Calculated properties

- atomic H adsorbed on bare GaN(10-10), coverage 1.01 per nm²: r2SCAN+rVV10 shortest H-N bond length between adsorbate and surface 1.02 angstrom
- gas-phase DEA reaction MnI(CO) + e⁻ → Mn(CO) + I⁻: CCSD(T)//ωB97X-D3(BJ) (remark: not checked against measurements; spin-contaminated; a ligand is only loosely held, with no true bond) thermochemical onset at 0 K -0.39 eV
- Ni2Si in #62, F bound to the Si vacancy: RPBE on rescaled r2SCAN geometries (remark: not checked against measurements) base-10 logarithm of the number of vacancies per host atom needed to bind half of the fluorine atoms at 100 °C -26.7, base-10 logarithm of the number of vacancies per host atom needed to bind half of the fluorine atoms at 400 °C -15.4, base-10 logarithm of the number of vacancies per host atom needed to bind half of the fluorine atoms at 800 °C -10.1
- CHF3 adsorbed on Ge(100)-(2×1), with one Cl on each dimer atom, coverage 0.78 per nm², intact: r2SCAN+rVV10 net atoms-in-molecules (Bader) charge on the adsorbate -0.02 e, VL shift upon adsorption 0.38 eV
- 4H-SiC, K_Si center, lattice site of multiplicity 2 and Wyckoff letter a, bonded to 4 C, bond lengths averaging 1.88 Å: DFT (r2SCAN) (remark: the spin is unsure) number of unpaired electrons in the 0 charge state 3, number of unpaired electrons in the -1 charge state 2, number of unpaired electrons in the -2 charge state 1, number of unpaired electrons in the -3 charge state 0.0, K local moment for q = 0 (PAW sphere) 0.22 μB, K local moment for q = -1 (PAW sphere) 0.15 μB
- unsupported 2-cation-layer HfO2 (101) slab cleaved from the tetragonal P42/nmc phase, hkl in the 3.6 × 3.6 × 5.2 Å cell setting, O → 2 F substitution at a coverage of 4 per 45 Å² on each surface: r2SCAN+rVV10 (remark: not checked against measurements; the film left that phase as it relaxed, and what it became depends on the search; the phase may yet survive in DFT) mean bond length of F bound to 2 cations (inside the film) 2.18 Å, mean Bader charge of F bound to 2 cations (inside the film) -0.79 e, mean bond length of F bound to 4 cations (inside the film) 2.37 Å, mean Bader charge of F bound to 4 cations (inside the film) -0.80 e
- As dangling bond (backed by one Al, one Ga and one In) with added OH near the interface of Al2O3 on As-terminated In0.5Ga0.5As(001), in the In0.5Ga0.5As layer, 0.8 Å from its lower arsenic-terminated (001) boundary with Al2O3 (interface 2): hybrid DFT (HSE06) (remark: one site in one model; the carrier is trapped on other atoms nearby; the site was built around H, so may be tight; a lower structure may be missing; the passivant also bonds to other atoms; a nearby site is lower; a lower state of another sort isn't counted; not checked against measurements) binding energy (positive if bound) relative to a free OH radical, charge 0 before and after 3.28 eV
- a-InGaZnO4 model prepared by cooling at 3 K/ps, In atom (neighbours O at 2.16, 2.16, 2.17, 2.22, 2.22 and 2.24 Å; nearest metal Ga at 3.05 Å; 5.52 Å from the defect) at an O vacancy holding one H (charge 0; as H on metal; the missing O was bonded to 2 In, 1 Ga and 1 Zn; nearest metals In at 1.6 Å, Ga at 2.3 Å, Zn at 2.3 Å, In at 2.4 Å and Ga at 3.4 Å): LAK on r2SCAN geometries (remark: a learned potential made the glass; it may ionize in a larger cell; this form is never the stable one in HSE06) s-channel spin population in the atom's projector augmented-wave sphere 0.002 electrons, p component of the local spin magnetization in the PAW sphere 0.000 electrons, d component of the site-projected spin magnetisation (PAW sphere) 0.000 electrons
- O at an interstitial site in amorphous In-Ga-Zn oxide (In:Ga:Zn = 1:1:4 at. ratio), at a site where it rests at charge 0 as a peroxide ion, with O bonded to Zn at 1.94 Å, Zn at 1.94 Å, In at 2.54 Å, and O bonded to In at 2.12 Å, Zn at 2.21 Å, Fermi level at the conduction band minimum, against ½O2: DD-PBE0 (remark: a learned potential made the glass; not checked against measurements, and a related check on crystals missed; one site in one model) defect formation energy, q = 0 0.84 eV, defect formation energy, q = -2 -1.89 eV
- gas-phase dissociative ionization e⁻ + MoCp2 → MoCp⁺ + Cp + 2 e⁻: PBE0-D3(BJ)//ωB97X-D3(BJ) (remark: not checked against measurements) thermochemical onset at 0 K 11.10 eV
- RhSi in #198, randomly located silicon vacancy defects (V_Si), concentration 12% on the silicon sublattice, 6.2 per 100 sites overall: LDA on PBEsol geometries N(E_F) 0.51 states/(eV atom)
- W (110), bare, reaction WCl5 → WCl4* + Cl* at a full inhibitor layer of acetic acid (bound by AcOH → C2H3O2* + ½ H2; 7.4 per nm²), cell footprint 1.48 nm²: optB88-vdW//r2SCAN+rVV10 (remark: not checked against measurements; from a constrained structure, not a true saddle; the adsorbed precursor is ionized, so this holds only at about one per cell) activation barrier relative to the adsorbed state 5.31 eV
- BH2OH* dissociation into BH2* and OH* on Ru(0001): r2SCAN+rVV10//rev-vdW-DF2 (remark: not checked against measurements) reaction energy at infinite separation of the adsorbed species 0.72 eV
- gas-phase dissociative ionization e⁻ + SnCl4(thf) → SnCl3(thf)⁺ + Cl + 2 e⁻, thf: tetrahydrofuran: r2SCAN-D4//ωB97X-D3(BJ) (remark: not checked against measurements) thermochemical onset at 0 K 10.21 eV
- gaseous SnH2, name: tin dihydride: binary-encounter-Bethe (BEB) theory on Hartree-Fock orbitals with an ωB97M-V threshold (remark: not checked against measurements) total electron-impact ionization cross section at 70 eV 5.50 Å², total electron-impact ionization cross section at 100 eV 4.89 Å², total electron-impact ionization cross section at 200 eV 3.41 Å², total electron-impact ionization cross section at 500 eV 1.82 Å², total electron-impact ionization cross section at 1000 eV 1.06 Å²
- aqueous cleavage of the Ti-N bond of Ti(OH)3-NHTi(OH)3 (a cluster model of the oxidised surface of a nitride of Ti) by HF2⁻ with NH4⁺, 3 more waters included explicitly, 1 mol dm⁻³ etchant with its components already associated, metal first takes up the new ligand: B3LYP-D4/C-PCM (remark: this method missed its lab check; the metal has fewer neighbors than in many solids, so may react far more easily than its film; the metal may hold too few waters; ωB97M-V's barriers on metals are below measured ones; forms with a further bridge, which can be much lower, were left out) Gibbs free energy increase at 25 °C between the two points that define the ωB97M-V barrier 13.9 kJ/mol
- C_i defect in an MIM stack, Mo(110)/a-Al2O3/Mo(110), 1.3 Å from the outermost electrode layer at interface 1, areal density 8.9×10¹³ cm⁻²: DFT (r2SCAN) (remark: one site in one model) number of electrons transferred from the defect to the electrode (Bader) -1.03, distance from the C atom to its nearest bonded neighbour, Al 2.03 angstrom, net Bader charge of the C atom -2.03 e
- polar orthorhombic ZrO2, Si_i center: DFT (r2SCAN) (remark: this charge state isn't settled) distance between Si and its nearest neighbor O in the -1 charge state 1.74 angstrom, distance between Si and its nearest neighbor O in the -2 charge state 1.78 angstrom
- H at an interstitial site in amorphous In-Ga-Zn oxide (In:Ga:Zn = 4:1:1 at. ratio), sample #3 (174 atoms), Fermi level at the CBM, relative to ½H2: DFT (r2SCAN) (remark: a learned potential made the glass; the activation energy is too high, to judge by measurements) E_form,min + E_mig (long-range), charge +1 -0.11 eV
- gaseous BiI2: ωB97M-V//PBE0-D3(BJ) spin multiplicity of the ground state 2
- gaseous InMe(StBu), name: (tert-butanethiolato)(methyl)indium: ωB97M-V//ωB97X-D3(BJ) (remark: not checked against measurements) EA_adiab 1.89 eV
- the reaction Al(CH3)Cl2* → AlCl2* + CH3* on Al-terminated γ-TiAl(110): rev-vdW-DF2 length of the breaking Al-C bond in the transition state 2.72 angstrom, magnitude of the TS imaginary frequency with the slab atoms held fixed 72 cm-1, Bader charge on the adsorbate in the transition state (net) -1.46 e, ZPE correction to E_a,fwd -0.01 eV
- ZrO2 (polar orthorhombic Pca2₁) doped with Mg on 9.38% of the cation sublattice and charge-balanced by vacancies on 4.69% of O sites, zero pressure, one Zr29Mg3O61 SQS: DFT (LDA) (remark: not checked against measurements; a more distorted form of the stress-free polar phase is lower) bulk modulus K (VRH) 186 GPa, shear modulus (Voigt–Reuss–Hill average) 80 GPa
- wurtzite AlN in P63mc, Au on Al's site, in its lowest form at each charge: DFT (r2SCAN) (remark: not checked against measurements) P_min (q = 0), lowest principal value of the elastic dipole tensor P_ij (P > 0 for expansion) 9.2 eV, median of the three elastic dipole tensor eigenvalues for the defect with charge 0 (positive when the crystal tends to expand) 11.1 eV, maximum eigenvalue of the elastic dipole tensor P_ij for q = 0 (positive = expansive) 16.6 eV
- zircon-type ZrSiO4, V_O-V_Zr associate, q = -2: DFT (r2SCAN) 2-atom average of the O net atomic charge (Bader) at 3.3 Å from the defect center -1.49 e, net Bader charge of one silicon atom located 3.3 Å from the centre of the defect 3.19 e, 3-atom average of the O net atomic charge (Bader) at 3.4 Å from the defect center -1.47 e, net Bader charge of one silicon atom located 3.5 Å from the centre of the defect 3.16 e, net Bader charge of one oxygen atom located 3.5 Å from the centre of the defect -1.53 e, 2-atom average of the Zr net atomic charge (Bader) at 3.6 Å from the defect center 2.73 e
- defect of charge +2 consisting of holes self-trapped as a peroxide in an amorphous oxide of indium, gallium and zinc in the atomic ratio 3:2:1, charge +2, as a peroxide ion, with O bonded to Zn at 2.04 Å, In at 2.31 Å, In at 2.41 Å, and O bonded to Ga at 2.13 Å, In at 2.24 Å: DFT (r2SCAN) (remark: a learned potential made the glass; the holes would rather be in the valence band) distance between the two bonded oxygen atoms 1.497 angstrom, highest harmonic wavenumber of the defect with the host atoms frozen 839 cm-1, mean Bader charge on those oxygen atoms -0.72 e
- gas-phase DEA reaction CoCl(CO)2 + e⁻ → Co(CO)2 + Cl⁻: B2GP-PLYP-D3(BJ)//ωB97X-D3(BJ) (remark: not checked against measurements; the double hybrid and the other functionals disagree; spin-contaminated) thermochemical onset at 0 K -0.54 eV
- isolated Cu adatom on Co(0001) under 3% biaxial tensile strain: transition-state theory on RPBE (remark: not checked against measurements; only a scale, as the barrier is under 3 kT) per-path rate constant for hopping in the lowest-barrier direction at 25 °C 1.2e+11 s⁻¹, per-path rate constant for hopping in the lowest-barrier direction at 100 °C 2e+11 s⁻¹, per-path rate constant for hopping in the lowest-barrier direction at 250 °C 3.7e+11 s⁻¹, per-path rate constant for hopping in the lowest-barrier direction at 400 °C 5.3e+11 s⁻¹
- Hf-alloyed SrTiO3 perovskite with 7 Hf on the Ti sublattice per 8 formula units, single stress-free SQS, space group P-1, pseudocubic axes a ≤ b ≤ c, single-domain response at 0 K and constant strain: DFT (LDA) (remark: the same calculation in r2SCAN+rVV10 missed its lab check; omits the quantum motion that keeps real SrTiO3 non-polar) smallest principal static dielectric constant ε_s,min 37.7, intermediate principal static dielectric constant 39.5, largest principal static dielectric constant 48.2
- gas-phase reaction ZnH(OEt) → ZnH2 + MeCHO: transition-state theory on PBE0-D3(BJ) (remark: not checked against measurements) log10 k∞ (s⁻¹) at 200 °C -2.2, log10 k∞ (s⁻¹) at 300 °C 0.5, log10 k∞ (s⁻¹) at 400 °C 2.5
- gas-phase dissociative electron attachment e⁻ + InMe(O2CH) → In(O2CH)⁻ + CH3: PBE0-D3(BJ)//ωB97X-D3(BJ) (remark: not checked against measurements) thermochemical onset at 0 K 0.36 eV
- hydroxylated (101) face of α-cristobalite SiO2 with 4.9 OH nm⁻² present as single silanols, band of the skeletal bend at N bonded to two C and Si (mixed with the skeletal bend at Si bonded to two C, N and O; one mode per cell) at the reacting site after the step O-H* + SiMe2(NMe2)2 → O-SiMe2(NMe2)* + HNMe2, cell covering 1.6 square nanometres: DFT-PBEsol (remark: such values missed their lab check in r2SCAN+rVV10; the product may have lower forms; less sure, as it couples to atoms that were held) harmonic wavenumber 420 cm-1